Calculated properties

Q: What does r²SCAN give for Y3Te2 in R-3m?
A: The density is 5.57 g/cm³, the energy above competing phases is 61 meV/atom, the cohesive energy is 4.57 eV/atom and the states at Fermi level is 0.66 per eV per atom.

Task: estimate the r2SCAN+rVV10 result for CdAlSbTe in Pmm2.
Answer: density 5.09 g/cm³, energy above competing phases 64 meV/atom and cohesive energy 2.91 eV/atom

Q: What does r²SCAN give for TiAgLaO4 in P4/nmm?
A: The density is 6.37 g/cm³, the energy above competing phases is 83 meV/atom and the cohesive energy is 6.07 eV/atom.

Q: What does r²SCAN give for VKN2 in Pbca?
A: The density is 3.12 g/cm³, the energy above competing phases is -192 meV/atom and the cohesive energy is 4.72 eV/atom.

Q: What does r²SCAN give for Ga4Co8Fe3Sc in R-3m?
A: The density is 8.46 g/cm³, the energy above competing phases is 35 meV/atom, the cohesive energy is 4.45 eV/atom and the states at Fermi level is 0.42 per eV per atom.

Measurements on GaAgTe2 (I-42d) find a density of 6.05 g/cm³ (chalcopyrite, X-ray) and a cohesive energy of 2.81 eV per atom (heat of atomization).
Q: What does r2SCAN+rVV10 give for chalcopyrite GaAgTe2?
A: The density is 5.96 g/cm³ and the cohesive energy is 3.10 eV/atom.

Q: What does r2SCAN+rVV10 give for Sr4TmO(BO3)3 in Cm?
A: The density is 4.80 g/cm³ and the energy above competing phases is 36 meV/atom.

Q: What does r2SCANh give for Zn8ScGa15O32 in R-3m?
A: The density is 6.11 g/cm³ and the energy above competing phases is 8 meV/atom.

Q: What does r²SCAN give for TlAgCd2Se4 in I-42m?
A: The density is 6.10 g/cm³, the energy above competing phases is 7 meV/atom and the cohesive energy is 2.65 eV/atom.

Task: estimate the PBEsol result for Pd48BP15 in Cm.
Answer: density 10.24 g/cm³, energy above competing phases -2 meV/atom and states at Fermi level 0.35 per eV per atom

Measurements on MgB4 (Pnma) find a density of 2.495 g/cm³ (pycnometry).
Task: estimate the r2SCAN+rVV10 result for MgB4 in Pnma.
Answer: density 2.53 g/cm³, energy above competing phases -3 meV/atom and cohesive energy 5.58 eV/atom

Task: estimate the r2SCAN+rVV10 result for Bi4SnTe7 in P-3m1.
Answer: density 7.42 g/cm³, energy above competing phases 1 meV/atom and cohesive energy 2.87 eV/atom

Q: What does r2SCAN+D4 give for BiSe2 in C2/m?
A: The density is 7.21 g/cm³ and the energy above competing phases is 17 meV/atom.

Q: What does r²SCAN give for BiCdS2Cl in Pnma?
A: The density is 5.79 g/cm³, the energy above competing phases is -16 meV/atom and the cohesive energy is 2.90 eV/atom.

Task: estimate the r²SCAN result for CoY3O6 in Cmc2_1.
Answer: density 5.29 g/cm³, energy above competing phases 46 meV/atom and cohesive energy 6.61 eV/atom

Q: What does r²SCAN give for Pb2PdK6 in R-3m?
A: The density is 3.43 g/cm³, the cohesive energy is 1.81 eV/atom and the states at Fermi level is 0.328 per eV per atom.